Pt3Te26 in C2/m, (001) surface; r²SCAN+rVV10; vacuum work function: 4.98 eV